Ag<sub>3</sub>Sb in No. 187; vdW-DF2; density of states within about 0.2 eV of the Fermi level: 0.388 states/eV per atom